Simulation summary

* Ta3NbRh4In2 in Amm2, no. 38, biaxial ε∥ = +0.8%, (010) plane: PET-OMAD-S (machine-learned potential) E(ε) − E(0) 1.668 meV per atom, average in-plane normal stress (+ tensile, − compressive) 1.963 GPa
* zinc tin antimonide (ZnSnSb2) in I-42d, no. 122: vdW-DF-C09 lowest zone-center optical phonon frequency (negative if imaginary) 46.67 cm⁻¹
* BaFe2C2 in I4/mmm, no. 139, biaxial ε∥ = -1.5%, (001) plane: SOGGA lowest zone-center optical phonon frequency (negative if imaginary) 95.84 cm⁻¹
* TaMoN2 in Pmn21, no. 31: r2SCAN ΔHf -0.57 eV atom⁻¹
* SnGePAs in R3m, no. 160: LDA volume per atom 23.6 Å³/atom
* In4GaP2Sb3 in R3m, no. 160, biaxial ε∥ = +2%, (0001) plane: B3PW91 theoretical E_gap 0.20 eV
* Ba3NiO4 in R-3c, no. 167, uniaxial [11-20] strain of -2.4%: r2SCAN+rVV10 net magnetic moment μ 0.25 μB/atom
* Li2N3Br in P4/mbm, no. 127: PET-OMat-S (machine-learned potential) volume per atom 15.3 Å³/atom
* B4P2BiSb in P-4m2, no. 115: r2SCAN orientationally averaged effective hole mass (harmonic average) 0.211 m_e
* TiNbZn6 in P4/mmm, no. 123: PET-OMat-S (machine-learned potential) volume per atom 15.2 Å³/atom
* Cu3Si2 in C2/m, no. 12: WC theoretical E_gap 0.00 eV
* MgCdO2 in I-42d: HSE06 ΔHf -1.85 eV atom⁻¹
* BaLaTe2 in R-3m, no. 166, biaxial ε∥ = +2%, (0001) plane: HSE06 lowest zone-center optical phonon frequency (negative if imaginary) 82.01 cm⁻¹
* RhIn2 in I4/mcm, no. 140: HSE06 lowest zone-center optical phonon frequency (negative if imaginary) 37.26 cm⁻¹
* In5GaSb6 in P3m1: PET-MAD-S 1.6 (machine-learned potential) (remark: without LO-TO splitting) highest-frequency Γ mode without LO–TO splitting 205 cm⁻¹
* wolframite-type magnesium tungstate in P2/c, no. 13: r2SCAN ⟨dNN⟩ (Mg site, 6-fold coordination) 2.095 angstrom
* LiAgCu in P3m1, no. 156, lattice fixed to that of PdAgCu: r2SCAN N(E) within ~0.2 eV of EF 0.277 states/eV per atom, Fermi velocity averaged over the Fermi surface 10.75 10⁵ m/s, Drude ħω_p (rms average over x, y and z) 7.745 eV, ħω_p,ab 8.571 eV, c-axis Drude plasma frequency 5.749 eV, orientationally averaged ρλ figure of merit 9.112 10⁻¹⁶ Ω m²
* MgRhPtAl in F-43m, no. 216: PBEsol C44 100.4 GPa, Drude ħω_p (rms average over x, y and z) 5.404 eV, orientationally averaged ρλ figure of merit 13.64 10⁻¹⁶ Ω m², ν (Hill average) 0.352, isotropic aggregate VP 4.911 km s⁻¹, transverse sound velocity vt of the polycrystalline aggregate 2.345 km s⁻¹
* BaAu2SnS2Se2 in C2, no. 5: r2SCAN (remark: without LO-TO splitting) highest-frequency Γ mode without LO–TO splitting 325 cm⁻¹
* CrMn2Ni in P4/mmm, no. 123, uniaxial [100] strain of +1.5%: optPBE-vdW (remark: doubtful) N(E) within ~0.2 eV of EF 0.895 states/eV per atom, Fermi velocity averaged over the Fermi surface 2.155 10⁵ m/s, spin polarization ratio near the Fermi energy -49.47 %, max. atomic spin moment ms 2.725 Bohr magnetons, E(ε) − E(0) 0.773 meV per atom, axial stress under uniaxial loading (tensile positive) 1.313 GPa
* ilmenite-type ZnTiO3 in R-3, +0.75% uniaxial strain along [0001]: PET-OMat-S+D3(BJ) (machine-learned potential) volume per atom 10.5 Å³/atom
* Pd3PtGe4 in Pm: r2SCAN+SOC (remark: doubtful: it includes the strain energy of another functional's geometry) ΔHf -0.43 eV atom⁻¹
* InAl2Te3 in C2/m, no. 12: LDA theoretical Eg^dir 1.295 eV
* Cs2BiOF5 in I4mm: PBEsol B0 11 GPa